Simulation summary

[r2SCAN+SOC] ZrSiP2 (P1, triclinic), arsenic on the phosphorus site (As_P) (next to 1 Si), substituted fraction x = 1/14 (remark: doubtful: it includes the strain energy of another functional's geometry): substitution energy = 0.38 eV
[HSE06] ScHf3Al8 (P3m1), Pb substituting for Al (site 3 of 4), 1 in 24: substitution energy = 1.88 eV
[PBEsol] barium silicide (BaSi2) (P6/mmm, hexagonal), iron on the silicon site (Fe_Si), substituted fraction x = 1/24: substitution energy = 0.12 eV
[MACE-MPA-0 (machine-learned potential)] YMnGe (Pnma), Fe substituting for Mn, 1 in 8: substitution energy = 0.03 eV
[r2SCAN] strontium cobalt zinc oxide (Sr3CoZnO6) (R-3c, rhombohedral), gallium on the zinc site (Ga_Zn), substituted fraction x = 1/4: substitution energy = -1.80 eV
[r2SCAN+D3(BJ)] Pd-Bi compound Pd3Bi (Pmma, orthorhombic), magnesium on the bismuth site (Mg_Bi) (site 2 of 2), substituted fraction x = 1/8: substitution energy = -0.93 eV
[HSE06+D3(BJ)] tungsten titanium molybdenum sulfide (W2TiMoS8) (Pmm2, orthorhombic), oxygen on the sulfur site (O_S) (next to 2 Mo and 1 W), substituted fraction x = 1/32 (remark: doubtful: it includes the strain energy of another functional's geometry): substitution energy = -0.56 eV
[r2SCAN] palladium silver telluride (Pd5Ag2Te) (I4mm, tetragonal), bromine on the tellurium site (Br_Te), substituted fraction x = 1/4: substitution energy = 1.73 eV
[MACE-MPA-0 (machine-learned potential)] Hg7Se2Te5 (P1), V substituting for Hg (site 5 of 7), 1 in 14: substitution energy = 0.39 eV
[r2SCAN] Ti-Pd compound TiPd2 (I4/mmm, tetragonal), cadmium on the titanium site (Cd_Ti), substituted fraction x = 1/9: substitution energy = 1.26 eV
[PBEsol] magnesium oxide (MgO), silver on the magnesium site (Ag_Mg), substituted fraction x = 1/16: substitution energy = 6.71 eV
[PET-MAD-S 1.6 (machine-learned potential)] AlB2-type MgB2, sulfur on the boron site (S_B), substituted fraction x = 1/48: substitution energy = -0.42 eV